Calculated properties

| compound | symmetry | observed | method | remark | net magnetic moment μ [μB/atom] |
|---|---|---|---|---|---|
| monoclinic TlK3O3 | C2/m, No. 12 | - | DFT-r2SCAN | - | 0.00 |
| tetragonal NiIBr | I4/m, No. 87 | - | r2SCAN+rVV10 | - | 0.00 |
| tetragonal PbBa2O4 | P42/ncm, No. 138 | - | DFT-r2SCAN | - | 0.00 |
| rhombohedral Cu3Cs3Sb2 | R-3m, No. 166 | - | DFT-r2SCAN | - | 0.00 |
| tetragonal Sn4Rh | I41/acd, No. 142 | - | DFT-r2SCAN | - | 0.00 |
| L12 AlFe3 | - | AlFe3 (Fm-3m): saturation moment per atom 1.3 μB | DFT-PBE | - | 1.72 |
| monoclinic HgIBr | Pc, No. 7 | - | r2SCAN+D4 | - | 0.00 |
| orthorhombic NiBaF4 | Cmc21, No. 36 | - | r2SCAN+rVV10 | - | 0.00 |
| hexagonal Pt9Ca2B6 | P6/mmm, No. 191 | - | DFT-r2SCAN | - | 0.00 |
| CsLiAs2O6 | P1 | - | DFT-r2SCAN | - | 0.00 |
| orthorhombic CaLi2GeO4 | Pmn21, No. 31 | - | DFT-r2SCAN | - | 0.00 |
| orthorhombic Au2K3 | Pnma, No. 62 | - | DFT-PBE | - | 0.00 |
| orthorhombic Mn2CaF6 | Immm, No. 71 | - | DFT-r2SCAN | - | 0.00 |
| monoclinic V5F18 | C2/m, No. 12 | - | r2SCAN+U | the magnetic order is undecided | 0.22 |
| trigonal NiMgTl2Cl6 | P-3m1, No. 164 | - | r2SCAN+rVV10 | - | 0.00 |
| cubic ScAgCs2Cl6 | Fm-3m, No. 225 | - | DFT-PBE | - | 0.00 |